compound	space group	method	result
Hg2P3Cl	C2/c, no. 15	r²SCAN	atomic volume 22.3 Å^3/atom
Ra2CePdO6 (radium cerium palladium oxide)	Fm-3m, no. 225	r²SCAN	formation enthalpy -2.51 eV/atom